Compound & Space group & Case & Theory & Result & experiment \\
\hline
rock-salt scandium antimonide & - & - & PBE & density of states within about 0.2 eV of the Fermi energy 0.184 states/eV per atom; mean Fermi speed 6.529 10⁵ m/s & - \\
magnesium zirconate & R3c, #161 & - & HSE06@PBE & calculated direct gap E$_g$,dir 6.811 eV & - \\
B$_3$NPAs & Cm, #8 & - & GFN1-xTB (tight binding) & polycrystalline longitudinal sound velocity 9.410 km/s; transverse wave speed c$_T$ in a polycrystalline solid 5.324 km/s; Debye temperature from elastic constants 808.7 K & - \\
Ag2GeO3 & Cmc21 & on the lattice of Na2GeO3 & PBEsol & nearest-neighbor distance averaged over all atoms 1.894 Å; average of the 5 shortest interatomic distances from the Ag site 2.449 Å & - \\
HfSSe & P3m1, #156 & biaxially strained by -0.5% in the (0001) plane & PBE+D3(BJ) & strain energy E$_s$ 0.613 meV atom⁻¹; average of the two in-plane principal stresses (tension taken as positive) -0.791 GPa & - \\
cesium & Im$\bar{3}$m, #229 & - & PBE & density of states within about 0.2 eV of the Fermi energy 1.280 states/eV per atom; mean Fermi speed 5.454 10⁵ m/s; shear modulus (VRH average) 0.62 GPa; Hill-averaged Young's modulus 1.68 GPa; single-crystal elastic constant C11 2.19 GPa; single-crystal elastic constant C12 1.85 GPa & shear modulus = 0.647 GPa (A2 (bcc)), Young's modulus = 1.75 GPa (bcc), C11 = 2.47 GPa (bcc, single crystal, 78 K), C12 = 2.06 GPa (cubic, single crystal, 78 K) \\
TaTi & Cmmm, #65 & +2.4% strain applied along the [100] axis & PBEsol+SOC & density of states within about 0.2 eV of the Fermi energy 1.819 states/eV per atom; mean Fermi speed 3.317 10⁵ m/s & - \\
B2 CoAl & Pm$\bar{3}$m, #221 & - & rev-vdW-DF2 & average volume per atom 11.4 Å³/atom & - \\
Ir3Ge7-type molybdenum antimonide & - & +1.5% strain applied along the [111] axis & PET-OMAD-S (machine-learned potential) & strain energy E$_s$ 2.499 meV atom⁻¹; axial stress under uniaxial loading (tensile positive) 2.454 GPa & - \\
Zn2HfSnO6 & R3 & biaxially strained by +0.8% in the (10-10) plane & r²SCAN & harmonic average of the effective mass of holes over crystal directions 2.751 mₑ & - \\
PdCo$_3$ & C2/m, #12 & biaxially strained by +1.5% in the (001) plane & WC & density of states within about 0.2 eV of the Fermi energy 0.996 states/eV per atom; spin polarisation in the vicinity of the Fermi level -71.07 %; largest atomic spin magnetic moment 1.791 μ_B & - \\
W$_5$ZrN$_6$ & C2/m, #12 & - & optB88-vdW & density of states within about 0.4 eV of the Fermi energy 0.423 states/eV per atom & - \\